Simulation summary

1. Sc₂NaRbS₄ (space group P-6m2, no. 187): DSH calculated band gap 3.58 eV
2. Ga₃BAs₄ (space group P-4m2, no. 115), on the lattice of Ga3BP4: PBEsol (remark: without LO-TO splitting) highest phonon wavenumber at q = 0 (without LO–TO splitting) 635 cm-1
3. Sc₄N₂O₃ (space group C2/m, no. 12): r2SCAN relative permittivity εr (electronic contribution, averaged over directions) 5.400, directionally averaged long-wavelength refractive index 2.324
4. Ga₃BP₄ (space group R3m, no. 160), -2% uniaxial strain along [0001]: rVV10 average volume per atom 18.5 Å^3/atom
5. TaTi₂ (space group Cmcm, no. 63), on the lattice of Ti2V: PBEsol density of electronic states g(E) within roughly 0.2 eV on either side of the Fermi level 1.116 states/eV per atom
6. hexagonal lanthanum oxide, +1.6% biaxial strain in the (10-10) plane: PBEsol lowest Γ-point phonon frequency excluding acoustic modes (imaginary reported as negative) 100.8 cm-1
7. wurtzite BeO (space group P63mc), +3.6% uniaxial strain along [1-100]: PBEsol on HSE06 bands+SOC μn (directional avg., T = 300 K) 438.1 cm² V⁻¹ s⁻¹, μn (∥ stress, 300 K) 459.2 cm² V⁻¹ s⁻¹, electron mobility μe at 300 K averaged over directions normal to the stress axis 427.6 cm² V⁻¹ s⁻¹
8. OsCu5 (space group Cmmm), on the lattice of OsPt5: r2SCAN density of electronic states g(E) within roughly 0.2 eV on either side of the Fermi level 0.843 states/eV per atom
9. Mn₄TiSc (space group F-43m, no. 216): optB88-vdW density of electronic states g(E) within roughly 0.2 eV on either side of the Fermi level 1.252 states/eV per atom, spin polarization near EF 35.63 %, largest local magnetic moment (spin contribution) 0.497 μ_B
10. Al₂In₂N₃As (space group Cmm2, no. 35), at 3 GPa: HSE06 average volume per atom 15.0 Å^3/atom
11. Co2PtNiAlSi (space group I212121): SG4 average volume per atom 13.2 Å^3/atom
12. ordered Hg₀.₂₅Zn₀.₇₅Se (space group P3m1, no. 156): PBEsol enthalpy of formation -0.53 eV/atom
13. CuRu₂Nb (space group P4/mmm, no. 123): r2SCAN (remark: without LO-TO splitting) highest phonon wavenumber at q = 0 (without LO–TO splitting) 236 cm-1
14. ZnPdLa₂As₂O₂ (space group P-4m2, no. 115), +2.4% biaxial strain in the (110) plane: HSE06 density of electronic states g(E) within roughly 0.2 eV on either side of the Fermi level 0.353 states/eV per atom, ΔE vs. the undeformed cell 8.544 meV/atom, average of the two in-plane principal stresses (tension taken as positive) 2.967 GPa
15. CuRbS (space group P6₃/mmc, no. 194): vdW-DF2 enthalpy of formation -0.89 eV/atom
16. Zn4LaCd (space group P4/mmm): OFR2 average volume per atom 18.5 Å^3/atom